{"compound": "Mn(C6H4N3)(H2O)5⁺ (aq)", "system": "octahedral, sextet, ligand bound by 1 ring N; ligand, in any protonation state: benzotriazole", "method": "ωB97M-V/SMD//B3LYP-D4 with no outer waters", "remark": "a structure keeps a stray imaginary mode", "Wiberg bond index between Mn and the ring N of the ligand": 0.20, "Mn–O_w Wiberg bond index (min)": 0.14, "max Wiberg BO for Mn–aqua bonds": 0.16}